At the SevenNet-0 (machine-learned potential) level, Au$_8$Pd$_3$ in C2/m shows a mean atomic volume of 17.4 Å^3/atom.
At the GFN1-xTB (tight binding) level, Pt$_3$S$_4$Se$_4$Sn in P3m1 shows a lowest optical-branch frequency at the BZ center (negative for an imaginary mode) of -150.5 1/cm.